Computed values

formula & case & theory & remark & result \\
\hline
one F atom on freestanding h-BN monolayer with a Stone–Thrower–Wales defect & the relaxed defect's two sides differ, and one is called the upper, at the transition state for passing through & rev-vdW-DF2 on r²SCAN+rVV10 geometries & bonds of the sheet break open; the atom heals the defect & net spin magnetic moment μs 1 μB \\
Si vacancy with 2 N in place of 2 C beside it near the interface of nitrided SiO2 on the polar faces of 4H-SiC & 3.2 Å into the 4H-SiC from interface 1, the Si face, (0001), of 4H-SiC against nitrided SiO2 & HSE06 hybrid DFT & one site in one model & net magnetic moment (spin only) in charge state -2 0.00 μB \\
interstitial O near the interface of orthorhombic Hf0.5Zr0.5O2(100) on amorphous Al2O3 & 0.6 Å into the orthorhombic Hf0.5Zr0.5O2 from interface 1, bonded to 1 Hf + 1 O + 1 Zr at charge 0, bonded to 2 Al + 1 Hf + 1 Zr at charge -2 & HSE06 hybrid DFT & one site in one model & net magnetic moment (spin only) in charge state 0 0.00 μB; nearest-neighbour distance of the O atom (O–O), q = 0 1.394 Å; q_IAO(O), charge state 0 -0.35 e \\
V_N–H pair near the Al₂O₃/GaN(0001) heterointerface & 1.5 Å into the GaN from interface 1, the Ga face, (0001), of GaN against Al2O3 & HSE06 hybrid DFT & one site in one model; the passivant doesn't stay bonded at the defect; its depth differs with its charge & net magnetic moment (spin only) in charge state +2 0.00 μB; nearest-neighbour distance of the H atom (H–O), q = +2 0.968 Å; q_IAO(H), charge state +2 0.41 e \\